{"compound": "ordered Cd0.4Zn0.6O", "space_group": "R-3m", "system": "In replacing Cd (In_Cd), 1 in every 8 substituted", "method": "r2SCAN meta-GGA", "lattice constant a [angstrom]": 3.145, "c-axis lattice parameter [angstrom]": 38.80, "average of the 6 shortest interatomic distances from the doping site [angstrom]": 2.225, "ΔV/V (per-atom volumes) [%]": 0.902}
{"compound": "ordered WVS3.5Se0.5", "space_group": "P1", "method": "SOGGA11", "electronic density of states near the Fermi level (within about 0.4 eV) [states/eV per atom]": 0.336, "near-E_F spin polarization [%]": -18.03, "largest atomic spin magnetic moment [μB]": 0.703}
{"compound": "MgCd2ZnTe4", "space_group": "Pmm2", "system": "neutral Zn vacancy, 32-atom cell, from the pure elements", "method": "GAM", "remark": "doubtful: it includes the strain energy of another functional's geometry", "defect formation enthalpy ΔH_f [eV]": 2.03}
{"compound": "ZrOTe", "space_group": "P4/nmm", "method": "HSE06+D3", "calculated band gap [eV]": 1.33}
{"compound": "strontium palladium silver germanide (SrPdAgGe2)", "space_group": "I-4m2", "system": "Ga replacing Ge (Ga_Ge), 1 in every 10 substituted", "method": "HSE12s", "electronic density of states near the Fermi level (within about 0.4 eV) [states/eV per atom]": 0.370}
{"compound": "intermetallic Zr4Co3Rh3Ni6", "space_group": "Fmmm", "method": "BEEF-vdW", "remark": "doubtful: it includes the strain energy of another functional's geometry", "mixing enthalpy with respect to Pmmm Zr2Rh3Ni3 and Pmmm Zr2Co3Ni3 [meV/atom]": 8.569}
{"compound": "cobalt selenide (Co5Se8)", "space_group": "F-43m", "system": "(001) face, 4.8 Å thick layer", "method": "HSE06 hybrid DFT", "E_vac − E_F [eV]": 5.33}
{"compound": "alpha-CV2(001) surface", "system": "5.0 Å thick layer", "method": "DFT (PBEsol)", "E_vac − E_F [eV]": 3.64}